Relaxed structures from a DFT study of these cases:
- cleavage on the (010) plane of Si2N2O (Cmc21); sinoite structure, axes c < b < a
- the (010) surface of Si2N2O (Cmc21); sinoite structure, axes c < b < a, cut between atomic planes 1.37 Å apart, with N outermost on both sides

They can include metastable forms, forms that only their symmetry keeps from distorting, and reference structures, such as a clean host or a free molecule. Many lattices were held, and may come from another functional. Learned potentials proposed many of the starting structures, and made any amorphous part.

A slab (24 N, 12 O and 24 Si atoms), relaxed in r2SCAN with the first 14 atoms held:
60
Lattice="4.8537 0 0 0 8.8815 0 0 0 28.6" pbc="T T F"
N 4.239 2.504 12.229
N 4.239 6.378 12.229
N 1.813 2.504 13.595
N 1.813 6.378 13.595
Si 3.487 2.871 13.741
Si 3.487 6.011 13.741
O 3.739 4.441 14.076
O 1.312 0 14.498
Si 1.06 1.57 14.833
Si 1.06 7.312 14.833
N 4.239 1.937 14.978
N 4.239 6.945 14.978
N 1.813 1.937 16.344
N 1.813 6.945 16.344
O 1.561 4.441 6.196
N 4.223 2.709 6.725
N 4.223 6.173 6.725
Si 0.911 3.096 6.861
Si 0.911 5.786 6.861
N 1.833 2.466 8.094
N 1.833 6.416 8.094
Si 3.512 2.893 8.23
Si 3.512 5.989 8.23
O 3.565 4.441 8.779
O 1.348 0 9.004
Si 1.051 1.55 9.35
Si 1.051 7.331 9.35
N 4.239 1.918 9.475
N 4.239 6.963 9.475
N 1.813 1.941 10.845
N 1.813 6.941 10.845
Si 3.488 1.57 10.991
Si 3.488 7.311 10.991
O 3.73 0 11.338
O 1.312 4.441 11.75
Si 1.059 2.873 12.085
Si 1.059 6.009 12.085
Si 3.486 1.568 16.488
Si 3.486 7.314 16.488
O 3.739 0 16.824
O 1.303 4.441 17.235
Si 1.061 2.87 17.583
Si 1.061 6.011 17.583
N 4.239 2.5 17.728
N 4.239 6.381 17.728
N 1.812 2.523 19.098
N 1.812 6.359 19.098
Si 3.478 2.891 19.223
Si 3.478 5.991 19.223
O 3.775 4.441 19.569
O 1.138 0 19.795
Si 1.086 1.548 20.344
Si 1.086 7.333 20.344
N 4.26 1.975 20.479
N 4.26 6.907 20.479
Si 3.338 1.345 21.713
Si 3.338 7.536 21.713
N 1.796 1.732 21.848
N 1.796 7.149 21.848
O 3.988 0 22.378

A slab (24 N, 12 O and 24 Si atoms), relaxed in r2SCAN with the first 20 atoms held:
60
Lattice="4.8537 0 0 0 8.8815 0 0 0 27.6" pbc="T T F"
N 1.813 2.504 11.748
N 1.813 6.378 11.748
Si 3.487 2.871 11.894
Si 3.487 6.011 11.894
O 3.739 4.441 12.229
O 1.312 0 12.651
Si 1.06 1.57 12.986
Si 1.06 7.312 12.986
N 4.239 1.937 13.131
N 4.239 6.945 13.131
N 1.813 1.937 14.498
N 1.813 6.945 14.498
Si 3.487 1.57 14.643
Si 3.487 7.312 14.643
O 3.739 0 14.978
O 1.312 4.441 15.4
Si 1.06 2.871 15.735
Si 1.06 6.011 15.735
N 4.239 2.504 15.88
N 4.239 6.378 15.88
N 1.797 2.53 6.233
O 3.876 4.441 6.233
N 1.797 6.352 6.233
Si 3.285 2.977 6.606
Si 3.285 5.904 6.606
O 1.138 0 7.156
Si 1.076 1.605 7.424
Si 1.076 7.276 7.424
N 4.261 2.074 7.645
N 4.261 6.808 7.645
N 1.809 1.911 9.004
N 1.809 6.97 9.004
Si 3.486 1.574 9.136
Si 3.486 7.307 9.136
O 3.791 0 9.371
O 1.307 4.441 9.889
Si 1.064 2.861 10.23
Si 1.064 6.021 10.23
N 4.241 2.493 10.384
N 4.241 6.389 10.384
N 1.814 2.493 17.244
N 1.814 6.389 17.244
Si 3.491 2.861 17.399
Si 3.491 6.021 17.399
O 3.734 4.441 17.74
O 1.364 0 18.258
Si 1.059 1.574 18.492
Si 1.059 7.307 18.492
N 4.236 1.911 18.624
N 4.236 6.97 18.624
N 1.835 2.074 19.984
N 1.835 6.808 19.984
Si 3.503 1.605 20.205
Si 3.503 7.276 20.205
O 3.565 0 20.472
Si 0.858 2.977 21.022
Si 0.858 5.904 21.022
N 4.224 2.53 21.396
O 1.449 4.441 21.395
N 4.224 6.352 21.396

The crystal (Si2N2O), relaxed in PBEsol with the lattice free:
{"group": "Cmc2_1", "cell": {"a": 8.926, "b": 5.519, "c": 4.867}, "sites": [["N", "8b", 0.218, 0.1241, 0.8729], ["O", "4a", 0, 0.2129, 0.2717], ["Si", "8b", 0.1766, 0.151, 0.2182]]}
